trigonal VMo₃Ga₂C₂ in P3m1, no. 156 | r2SCAN | calculated band gap 0.00 eV
cubic Cu₃Co₃Te₂O₁₂ in I2₁3, no. 199 | r2SCAN+U | calculated band gap 1.05 eV
rhombohedral K₃CeBi₃S₈ in R-3m, no. 166 | r2SCAN+rVV10 | calculated band gap 1.23 eV
rhombohedral Li₄CdO₃ in R-3m, no. 166 | HSE06 | calculated band gap 4.13 eV
orthorhombic NiZrSnS₃ in Cmcm, no. 63 | HSE06 | calculated band gap 0.31 eV
cubic Zr₃Al₃C in Fd-3m, no. 227 | r2SCAN | calculated band gap 0.00 eV
cubic Cu₃CdTi₄O₁₂ in Im-3, no. 204 | r2SCAN | calculated band gap 1.22 eV
monoclinic CaLa₂Au₈ in C2/m, no. 12 | HSE06 | calculated band gap 0.00 eV
triclinic BaMnSn₂Br₈ in P-1, no. 2 | HSE06 | calculated band gap 3.67 eV
cubic Np(BH₄)₃ in Fm-3c, no. 226 | r2SCAN | calculated band gap 2.14 eV
SbCl4F in I-4 | HSE06 | calculated band gap 2.80 eV
rhombohedral C₂₂H₂₈Cl₆O₉ in R3m, no. 160 | HSE06 | calculated band gap 5.56 eV
tetragonal K₂TiI₂Cl₄ in I4/mmm, no. 139 | HSE06 | calculated band gap 2.47 eV
monoclinic C₂H₆N₂O₂ in P2₁/c, no. 14 | HSE06 | calculated band gap 6.48 eV
rhombohedral KOsBr₆ in R-3m, no. 166 | HSE06 | calculated band gap 1.27 eV
orthorhombic BaYbCdSbP in Cmc2₁, no. 36 | r2SCAN+rVV10 | calculated band gap 0.00 eV
orthorhombic Tl₃TaSe₂S₂ in Fmm2, no. 42 | HSE06 | calculated band gap 2.55 eV
triclinic C₇H₆ClNO₂ in P-1, no. 2 | HSE06 | calculated band gap 4.62 eV
tetragonal ordered W₀.₅Mo₀.₅Rh in I4/mmm, no. 139 | r2SCAN | calculated band gap 0.00 eV
triclinic BaLaCoNbO₆ in P1, no. 1 | HSE06 | calculated band gap 3.70 eV
orthorhombic Sr₂InGaSe₅ in Cmc2₁, no. 36 | HSE06 | calculated band gap 2.02 eV
monoclinic VTe₂ in C2/m, no. 12 | HSE06 | calculated band gap 0.00 eV
monoclinic C₂H₉Cl₂NNiO₄ in P2₁, no. 4 | HSE06 | calculated band gap 5.19 eV
YBiO2Se in P21/m | HSE06 | calculated band gap 2.87 eV
hexagonal RbFe(HPO₃)₂ in P6₃mc, no. 186 | HSE06 | calculated band gap 3.74 eV
monoclinic ScHf₅N₃ in C2/m, no. 12 | HSE06 | calculated band gap 0.00 eV
monoclinic YSiS₃ in P2₁/c, no. 14 | HSE06 | calculated band gap 3.05 eV
orthorhombic ZrGaAl₆ in Cmmm, no. 65 | r2SCAN | calculated band gap 0.00 eV
monoclinic RbTl₂MoF₆ in P2₁/c, no. 14 | HSE06 | calculated band gap 3.06 eV
trigonal LaRhTe in P3m1, no. 156 | HSE06 | calculated band gap 0.00 eV
triclinic C₁₅H₁₀BF₂NO in P-1, no. 2 | r2SCAN+rVV10 | calculated band gap 2.16 eV
orthorhombic KAc₂I₇ in Cmmm, no. 65 | r2SCAN+rVV10 | calculated band gap 3.10 eV